Calculated properties

atomic N adsorbed on fluorinated α-Al2O3(0001), with 5.1 terminal F and 5.1 bridging F per nm² (coverage 0.73 per nm²) was studied in rev-vdW-DF2//r²SCAN+rVV10 (remark: not checked against measurements; a bond of the surface opens), where its adsorption energy (negative if bound) equals -0.49 eV and its energy of adsorption from half an isolated N2 molecule equals 4.67 eV. Within HSE06, the sodium-boron pair (NaMg–BMg) in magnesium oxide (charge -1, spin 1/2, about Cs symmetry, nucleus: O with 1 B at 1.57 Å and 5 Mg at 2.08 to 2.32 Å, 1.57 Å from the atom with the most spin) is found to have a smallest-magnitude principal value of the ¹⁷O hyperfine tensor of -61.8 MHz, an intermediate-magnitude principal value of the ¹⁷O hyperfine tensor of -61.9 MHz, a principal component of A(¹⁷O) with the largest absolute value of -78.4 MHz and a core contribution to the ¹⁷O Fermi contact term of 2.37 MHz. gaseous AlCl2(SH) (name: dichloro(sulfanyl)aluminium) was studied in binary-encounter-Bethe (BEB) theory on Hartree-Fock orbitals with an ωB97M-V threshold (remark: this method missed its lab check), where its peak total electron-impact ionisation cross-section equals 12.2 Å². Al on In's site next to Mo on In's site in bixbyite In2O3 (Ia-3) (charge +3, on the In site with 6 O at 2.18 Å and the In site with 6 O at 2.13 to 2.23 Å, atom: O with 1 Mo at 1.82 Å and 2 In at 2.36 to 2.39 Å, 1.8 Å from the defect) was studied in PBEsol ΔSCF on r²SCAN geometries (remark: such values missed their lab check), where its O 1s XPS chemical shift relative to the defect-free host equals 1.68 eV. An In atom (bonded to 5 O; 3.53 Å from the defect) at two interstitial H from a split H2 (charge 0; as one H on metal and a hydroxyl; the metals nearest to either H are In at 1.8 Å, Ga at 2.3 Å, In at 2.7 Å, In at 2.7 Å and In at 2.8 Å) in a-In-Ga-O (cation ratio In:Ga = 1:1) was studied in r²SCAN (remark: not checked against measurements; a learned potential made the glass; with the core hole its sign may differ), where its initial-state ΔBE(In 1s) vs. the In mean in the defect-free film equals -0.08 eV and its initial-state In 1s core-level binding energy shift relative to the same atom in the defect-free structure equals 0.04 eV. A cobalt-on-lead substitution (CoPb) in lead zirconate (Pbam, No. 55) (on the 4g site with 4 O neighbours at a mean 2.50 Å, with the pure elements as reservoirs) was studied in rev-vdW-DF2 with HSE06 band edges (remark: not checked against measurements), where its formation energy with the Fermi level at midgap equals 2.00 eV and its q minimizing the formation energy E_f(q) at E_F = E_g/2 above the VBM equals 0.00 e. N on Ga's site in wurtzite GaN (P63mc) (charge -2, spin 1, about C1 symmetry, nucleus: Ga with 4 N at 1.91 to 1.93 Å, 1.91 Å from the atom with the most spin) was studied in HSE06 (remark: the state is in doubt; the ground state is unsure), where its nuclear quadrupole coupling constant (NQCC) of gallium-69 equals 26.9 MHz, its EFG asymmetry (V_xx − V_yy)/V_zz equals 0.43, its integrated spin magnetization in the atom's Voronoi volume equals 0.054 electrons, its s-orbital spin population in the atom's PAW sphere equals 0.019 electrons, its p-projected spin magnetization within the atom's PAW sphere equals 0.040 electrons and its integrated d spin density inside the atomic PAW sphere equals 0.014 electrons. A zinc-on-zirconium substitution (ZnZr) in baddeleyite (zirconia) (charge -1, spin 1/2, about C1 symmetry, nucleus: Zn with 3 O at 2.00 to 2.05 Å, part of the defect, 2.6 Å from the atom with the most spin) was studied in r²SCAN on HSE06 geometries (remark: this charge is never the stable one; the isotropic part lacks core polarization), where its isotropic part of the zinc-67 hyperfine coupling equals -12.8 MHz and its ⁶⁷Zn anisotropic hyperfine constant b (A∥ = a + 2b) equals 1.29 MHz. The tungsten-aluminum pair (WHf–AlZr) in ordered Hf0.5Zr0.5O2 (Pc, No. 7) (polar orthorhombic phase, Hf and Zr in alternate (001) planes, charge +2, spin 1/2, about C1 symmetry, nucleus: O with 1 Al at 1.93 Å, 1 Hf at 2.28 Å and 1 Zr at 2.53 Å, with the most spin) was studied in r²SCAN on HSE06 geometries (remark: in a test radical the isotropic part was over 25% off the all-electron value), where its ¹⁷O A_iso equals -89.7 MHz and its axial component of the ¹⁷O hyperfine tensor, (A∥ − A_iso)/2 equals -108 MHz. the second transition state for Si–O bond cleavage by aqueous F⁻ in the SiO2 cluster model Si(OSiH3)(OH)2-OSiH3 (6 further explicit waters, etchant at 1 mol/L, associative path; at this point: Si-O breaks) was studied in ωB97M-V/SMD//B3LYP-D4, where its Wiberg index of the scissile Si–O bond to the leaving group equals 0.18, its IAO partial charge of the central Si equals 1.94 e and its IAO-derived partial atomic charge on the O being displaced equals -1.03 e. AlH(N(CH3)3)* → Al(N(CH3)3)* + H* on the Al/Ru-terminated RuAl(110) surface was studied in rev-vdW-DF2 (remark: this method missed its lab check), where its activation energy (E_a) relative to the adsorbed reactant state equals 0.04 eV. Within HSE06, a C atom (bonded to 1 H at 1.09 Å and 3 Si at 1.99 to 2.02 Å; 2.9 Å from the defect's centre; 0.9 Å into the amorphous SiO2 from the interface at the Si face (0001) of 4H-SiC) at interstitial H (charge -1; 0.7 Å into the amorphous SiO2 from the interface at the Si face (0001) of 4H-SiC) in a stack of N-incorporated SiO2 on the polar surfaces of 4H-SiC (remark: one small model of the interface) is found to have an IAO atomic charge of carbon in the electronic ground state of -0.87 e. An O atom (bonded to 3 Al at 1.76 to 1.83 Å; 2.5 Å from the defect's centre; 3.3 Å into the amorphous Al2O3 from the electrode's outer plane) at an O vacancy (3.7 Å into the amorphous Al2O3 from the electrode's outer plane) in a stack of Mo(110)–amorphous Al2O3–Mo(110) junction with O added at an areal density of 6.2 nm⁻² was studied in r²SCAN ΔSCF (remark: atoms' shifts narrowly missed their lab check; one small model of the interface; the stack has a lower, rebuilt form), where its O 1s binding energy shift with respect to the same atom without the defect equals -0.13 eV. Within r²SCAN+rVV10, the band of the umbrella of CH3 bonded to three Ru (one mode per cell) at the reacting site after the step InMe3 → InMe2* + Me* on Ru(0001) (clean) (1.0 nm² cell) (remark: such values missed their lab check in r2SCAN+rVV10; the product may have lower forms) is found to have a harmonic wavenumber of 1184 cm^-1 and a harmonic vibrational frequency upon H-to-D isotopic substitution of 890 cm^-1. Within HSE06 ΔSCF on r²SCAN geometries, a Ga atom (with a share of the trapped electrons; neighbours O at 1.94, 1.94 and 2.23 Å; H at 1.76 Å; nearest metal Ga at 2.50 Å; 1.74 Å from the defect) at an O vacancy with one H 3.0 Å away (charge -1; as H on metal; the missing O was bonded to 2 Ga and 2 Zn; the metals nearest to the vacant site are Ga at 1.1 Å, Ga at 1.7 Å, Zn at 2.5 Å, Ga at 3.2 Å and Zn at 3.4 Å) in a-Ga-Zn-O (cation ratio Ga:Zn = 2:1) (remark: not checked against measurements; a learned potential made the glass; metals trap two of the electrons; includes a lasting rearrangement of the glass; without the cell's charged background, about 0.2 eV higher per unit of positive charge) is found to have a XPS chemical shift ΔE_b of the Ga 2p level relative to its mean in the defect-free film of -0.45 eV. gaseous ZnEt(vinyl) (name: ethyl(vinyl)zinc) was studied in binary-encounter-Bethe (BEB) theory on G0W0 levels//ωB97X-D3(BJ) (remark: not checked against measurements), where its total electron-impact ionization cross section at 10 eV equals 0.119 Å², its total electron-impact ionization cross section at 12 eV equals 0.804 Å², its total electron-impact ionization cross section at 15 eV equals 2.38 Å², its total electron-impact ionization cross section at 20 eV equals 5.48 Å², its total electron-impact ionization cross section at 30 eV equals 9.96 Å² and its total electron-impact ionization cross section at 50 eV equals 13.6 Å².